Calculated properties

crystal	space group	system	theory	remark	highest optical phonon frequency at Γ [1/cm]
ordered CaSn0.5Ge0.5Se2	No. 10	-2.25% (001) biaxial strain	PBEsol	without LO-TO splitting	228
GaB3N3As	No. 160	-	PBEsol	without LO-TO splitting	1151
BaMg2AgZn	No. 107	-	r2SCAN	without LO-TO splitting	219
ScYAl2N4	No. 10	-	r2SCAN	without LO-TO splitting	697
TiNbNi	No. 46	-	SevenNet-0 (machine-learned potential)	without LO-TO splitting	288
CrB-type yttrium monosilicide	-	-	PET-MAD-S 1.6 (machine-learned potential)	without LO-TO splitting	335
SrPbSO6	No. 149	at the lattice parameters of CaPbSO6	WC	without LO-TO splitting	723
ordered InSe0.75S0.25	No. 160	+0.5% strain applied along the [11-20] axis	MACE-MPA-0+D3(BJ) (machine-learned potential)	without LO-TO splitting	265
Mg4PdAg	No. 123	-	AM05	without LO-TO splitting	298
In2Sc3N5	C2/m	-	HSE06	without LO-TO splitting	609
HfPt2Se5Te	No. 8	-	r2SCAN+D3(BJ)	without LO-TO splitting	241
PbCdSSe	No. 186	-	HSE06	without LO-TO splitting	280
Ba2Ni2In	R-3m	at 1 GPa	PBEsol	without LO-TO splitting	227
Au4CuSi	No. 123	-	PBEsol	without LO-TO splitting	257
WTi5	R32	on the lattice of WAl5	HSE06	without LO-TO splitting	353
InGa2Se2	No. 160	-	r2SCAN	without LO-TO splitting	174
Cd4SSeTe2	R3m	-0.5% biaxial strain in the (0001) plane	Stillinger-Weber (force field)	without LO-TO splitting	346
ordered Cs0.5K0.5InPb	No. 99	sheared by +3.38% between the [100] and [001] axes	PBEsol	without LO-TO splitting	126
YSi2	I4/mmm	-	LDA	without LO-TO splitting	498
Sr2SnO4	Cmce	-	HSE06	without LO-TO splitting	768
ScZrPSe	R3m	-	PET-MAD-S 1.6 (machine-learned potential)	without LO-TO splitting	373
Ti2Pd3	No. 12	-	r2SCAN	without LO-TO splitting	261
TiAl	Fd-3m	-	vdW-DF2	without LO-TO splitting	269
CaSiTeO6	No. 188	+3% strain applied along the [0001] axis	r2SCAN	without LO-TO splitting	824
Y6Zn3AlGa2	No. 71	+3.6% uniaxial deformation along [001], cell otherwise fixed	PBEsol	without LO-TO splitting	258
Mo3S3Se2Te	No. 156	+1.6% uniaxial deformation along [1-100], cell otherwise fixed	PET-OMAD-S+D3(BJ) (machine-learned potential)	without LO-TO splitting	437
ordered Hg0.5Cd0.5Se	No. 8	-	r2SCAN	without LO-TO splitting	183
PbSi5C6	No. 25	-	r2SCAN	without LO-TO splitting	892
Zr2Al	P-62m	-	r2SCAN	without LO-TO splitting	337
Sr3InO	No. 221	+2% (001) biaxial strain	r2SCAN	without LO-TO splitting	278
La2OSe2	No. 72	-	PBEsol	without LO-TO splitting	435
ordered IrBiSe0.75S0.25	No. 146	-	HSE06	without LO-TO splitting	318